{"compound": "α-cristobalite SiO2(101) slab bearing 4.9 single silanols (≡Si-OH) per square nanometer of surface", "system": "band of the O-H stretch of weakly hydrogen-bonded OH bonded to Si (the lower in wavenumber of 2 such; one mode per cell) at the reacting site before the step O-H* + Hf(MeCp)2Me(OMe) → O-Hf(MeCp)Me(OMe)* + MeCpH, 1.6 nm² cell", "method": "r2SCAN+rVV10", "remark": "such values missed their lab check in r2SCAN+rVV10; rough for a hydrogen-bonded group", "anharmonic vibrational frequency in the Morse approximation [1/cm]": 3500}